{"formula": "stannite CZGeS", "sg": "I4̄2m", "xc": "DFT-LDA", "remark": "without LO-TO splitting", "highest zone-center phonon frequency [cm-1]": 375}
{"formula": "PtS₃Se₃Sn₂", "sg": "Cm", "case": "under 2 GPa", "xc": "r2SCAN meta-GGA", "calculated smallest direct gap [eV]": 1.427}
{"formula": "Co₂Ga₅La", "sg": "Immm", "xc": "r2SCAN meta-GGA", "lattice constant a [Å]": 4.010, "lattice constant b [Å]": 6.830, "lattice constant c [Å]": 9.818, "density [g/cm³]": 7.476, "mean distance to the nearest neighbour [Å]": 2.436, "mean distance from Co to its 7 nearest neighbours [Å]": 2.417}
{"formula": "ordered In₀.₂₅Al₀.₂₅Ga₀.₅Te₀.₂₅Se₀.₇₅", "sg": "Cm", "xc": "HSE06+D3(BJ)", "remark": "without LO-TO splitting", "highest zone-center phonon frequency [cm-1]": 390}